crystal; symmetry; theory; remark; magnetic moment per atom [μB per atom]
Li2MnO2; Immm; DFT-PBEsol; "not the ground state; doubtful: the run may have ended in a false, metastable or unconverged electronic or spin state"; 0.60